Co at the coincidence interface of Cu(111) with Ti(0001), one solute atom per 0.66 nm², matched at 4:3 surface cells, rotated by 30°, Ti strained by -0.6% and -0.6% | DFT (PBEsol) (remark: the same calculation in r2SCAN missed its lab check; an idealized interface, with no sites tried inside the Ti; the conductor would break within itself first) | Rice-Wang change in the work of separation per solute atom (negative if embrittling) (solute on the Ti fracture surface): -0.41 eV
AlN(10-10), with one NH2 on each top Al and one H on each top N, reaction N-H* + N-Ti(NH2)3* → (N)2Ti(NH2)2* + NH3 (condensation; following N-H* + TiCl4 → N-TiCl3* + HCl and then N-TiCl3* + NH3 → N-TiCl2(NH2)* + HCl and then N-TiCl2(NH2)* + NH3 → N-TiCl(NH2)2* + HCl and then N-TiCl(NH2)2* + NH3 → N-Ti(NH2)3* + HCl; the grafted Ti is bonded to one NH and one NH2 of the surface), 0.93 nm² cell | r2SCAN+rVV10 | H-N distance at the transition state (a bond that the reaction forms): 1.40 Å | N-H distance at the transition state (a bond that the reaction breaks): 1.28 Å | Ti-N distance at the transition state (a bond that the reaction breaks): 2.20 Å | lower bound on the transition state's imaginary frequency: 1177 cm-1
inward diffusion of O at the Ni/Si-terminated NiSi(010) surface, axes b < a < c, the most weakly bound atom of an adsorbed layer of 10.4 O atoms/nm² (6 per cell), with the others left on the surface, from its most stable site up to 2.15 Å deep to that 2.15 to 4.3 Å deep | rev-vdW-DF2 + harmonic transition-state theory (remark: not checked against measurements; a whole plane shifted sideways, so it may depend on the slab's size; metastable, as a structure with another adatom moved lies lower) | log10 of the rate constant in s⁻¹ (200 °C): -8.4 | log10 of the rate constant in s⁻¹ (300 °C): -4.7 | log10 of the rate constant in s⁻¹ (400 °C): -2.1
pristine Ir(111), ordered monolayer of the carboxylic acid C13H26O2 (R-COOH → RCOO* + ½ H2, R = dodecyl), 5.24 molecules per nm², 1 per cell | optB88-vdW on rev-vdW-DF2 geometries (remark: this kind of calculation missed its lab check; such changes were mostly too negative; noisy by about 0.05 eV) | change in work function on coating: -2.32 eV
bare Pt(111) surface, reaction F* + H* → HF (ligand's removal by adsorbed hydrogen; following HF → F* + H*), 1.07 nm² cell | r2SCAN+rVV10 (remark: its electronic state is in doubt) | zero-point correction to the activation barrier: -0.02 eV | zero-point correction to the reaction energy (to the separated products): 0.07 eV
interstitial N2 molecule in 2:1:2 amorphous In-Ga-Zn oxide (ratio In:Ga:Zn), at a site beside a void where it rests at charge 0 as an N2 molecule, with N bonded to no metal, and N bonded to no metal, Fermi level at the conduction band minimum, against N2 gas | hybrid DFT (HSE06) (remark: a learned potential made the glass; not checked against measurements; without dispersion; one site in one model; includes a lasting rearrangement of the glass) | formation energy (charge 0): 1.74 eV
HfO2/SiO2 on Si(001), model 2, added F atom (bonded to 1 Si at 1.59 Å; 0.7 Å into the amorphous SiO2 from the Si/SiO2 interface at the channel's lower face) at a Si dangling bond (backed by two Si and one O) with added F (charge 0; at the Si/SiO2 interface at the channel's lower face) in a stack | HSE06 ΔSCF (remark: atoms' shifts narrowly missed their lab check; one small model of the interface) | core-level F 1s binding energy (from the valence band maximum of Si, calibrated to one measured line): 685.19 eV
8-formula-unit perovskite SrTiO3 cell containing 1 Bi and 1 Na in place of Sr atoms, lowest arrangement found, stress-free, space group Pmm2, pseudocubic axes a ≤ b ≤ c | DFT (LDA) (remark: not checked against measurements; functionals give different space groups) | lattice constant a: 3.817 Å | lattice constant b: 3.843 Å | lattice constant c: 3.888 Å | volume per formula unit: 57.02 Å³ | mean bond angle at the anions that join octahedra: 165.8 degrees